DFT results

With r2SCAN meta-GGA, we obtain for Ba3LaRhO6 (R-3c) a magnetization M of 0.00 μ_B/atom.

Calculations on Na4BaO3 (C2/m) with r2SCAN meta-GGA yield a magnetization M of 0.00 μ_B/atom.

Calculations on tetragonal rubidium hexabromotellurate(IV) with r2SCAN+rVV10 yield a magnetization M of 0.00 μ_B/atom.

Calculations on SrPtAl2 (Cmcm) with DFT (PBEsol) yield a magnetization M of 0.00 μ_B/atom.

Calculations on Al2CO (R-3m) with HSE06 hybrid DFT yield a magnetization M of 0.00 μ_B/atom.

Calculations on tungsten(VI) dioxydiiodide (I4/mmm) with vdW-DF-cx yield a magnetization M of 0.00 μ_B/atom.

Calculations on Li3(SO4)Cl (P4/nmm) with r2SCAN meta-GGA yield a magnetization M of 0.00 μ_B/atom.

Calculations on bismuth tellurium chloride (P63mc) with rev-vdW-DF2 yield a magnetization M of 0.00 μ_B/atom.

Calculations on Nb4VSi3 (P-31m) with r2SCAN meta-GGA yield a magnetization M of 0.00 μ_B/atom.

With r2SCAN+rVV10, we obtain for potassium hexachloroplumbate(IV) (Fm-3m) a magnetization M of 0.00 μ_B/atom.

Calculations on CaCo2O4 (Pmmn) with r2SCAN meta-GGA yield a magnetization M of 0.00 μ_B/atom.

Calculations on RuRhP (Pnma) with DFT (PBEsol) yield a magnetization M of 0.00 μ_B/atom.

With r2SCAN meta-GGA, we obtain for ZrWRu2P2 (P21/m) (remark: the magnetic order is undecided) a magnetization M of 0.06 μ_B/atom.

Calculations on Ta3BeB5 (P-62m) with r2SCAN meta-GGA yield a magnetization M of 0.00 μ_B/atom.

With DFT (PBE), we obtain for Cs3Ba5Au10Sn2 (R-3m) a magnetization M of 0.00 μ_B/atom.

Calculations on SmOsIrP2 (P4/nmm) with r2SCAN meta-GGA (remark: 4f moments left out) yield a magnetization M of 0.00 μ_B/atom.